Calculated properties

With optB88-vdW//rev-vdW-DF2, we obtain for adsorbed CHCHCHCC on Al-terminated Ni₂Al₃(101̄1) (remark: the same calculation in rev-vdW-DF2 missed its lab check) a formation energy (against CH4(g) and H2(g)) of 5.24 eV. With r²SCAN+rVV10//rev-vdW-DF2, we obtain for Si₂H₆ decomposition (Si₂H₆* → 2 SiH₃*) on Si-terminated tetragonal WSi₂(112) predosed with 8.0 Cl per nm² (1.24 nm² cell) (remark: the same calculation in rev-vdW-DF2 missed its lab check on clean surfaces' barriers; the layer has a lower arrangement that the search missed; the surface itself rearranges; may include a further rebuilding of the surface; no saddle, and the path may rise further) an energy of the proposed path's top relative to the gas-phase reactant of 2.61 eV. Calculations on Co_4/IrO₂(110) (clean surface) (lowest heaped or upright form) with r²SCAN+rVV10 (remark: the thin slab distorts) yield a shortest Co-Co distance within the cluster of 2.22 Å, a shortest distance to a surface O atom of 1.86 Å, a net Bader charge on the cluster of 2.07 e, a net Hirshfeld spin moment on the cluster of 8.9 μB and an adhesion energy against the free cluster frozen in this shape (positive if bound) of 10.15 eV. Calculations on oxygen interstitial close to the amorphous HfO₂/amorphous In₃GaZn₂O₈ interface (5.1 Å into the amorphous HfO2 from interface 1, bonded to 2 Hf + 1 O at charge 0, bonded to 3 Hf at charge -2) with hybrid DFT (HSE06) (remark: one site in one model; this method missed its lab check; includes rebonding) yield a mass-weighted displacement ΔQ between the charge states (0/-2) of 12.3 amu^½ Å.